Simulation summary

Within PET-OMAD-S (machine-learned potential), ScAg2Mg (Fm-3m) (-2.4% biaxial strain in the (110) plane) is found to have a strain energy E$_s$ of 10.21 meV per atom and a half-trace of the in-plane stress tensor (compression negative) of -3.961 GPa.

MgCd$_2$Zn$_3$O$_6$ (No. 8) (+1.2% biaxial strain in the (100) plane) was studied in MACE-MPA-0+D3(BJ) (machine-learned potential), where its strain energy E$_s$ equals 1.436 meV per atom and its half-trace of the in-plane stress tensor (compression negative) equals 1.430 GPa.

Within PET-OMAD-S (machine-learned potential), SiO$_2$ (No. 19) (-0.75% biaxial strain in the (100) plane) is found to have a strain energy E$_s$ of 0.228 meV per atom and a half-trace of the in-plane stress tensor (compression negative) of -0.349 GPa.

RbCdF$_3$ (No. 221) (-2.25% biaxial strain in the (110) plane) was studied in DFT-PBE, where its strain energy E$_s$ equals 5.809 meV per atom and its half-trace of the in-plane stress tensor (compression negative) equals -2.105 GPa.

Within DFT-r2SCAN, Ba$_3$HfTi$_2$O$_9$ (No. 38) (-1.2% uniaxial strain along [001]) is found to have a strain energy E$_s$ of 1.445 meV per atom and an axial stress under uniaxial loading (tensile positive) of -2.565 GPa.

AuCu$_3$Sn$_4$ (No. 10) (+0.8% biaxial strain in the (001) plane) was studied in DFT-PBE (remark: doubtful), where its strain energy E$_s$ equals 0.270 meV per atom.

AgO$_4$I (No. 121) (+0.5% biaxial strain in the (001) plane) was studied in PBE+D3(BJ), where its strain energy E$_s$ equals 0.094 meV per atom and its half-trace of the in-plane stress tensor (compression negative) equals 0.316 GPa.

TiVSi$_2$ (No. 25) (+2.4% biaxial strain in the (010) plane) was studied in DFT-PBE (remark: doubtful), where its strain energy E$_s$ equals 7.333 meV per atom.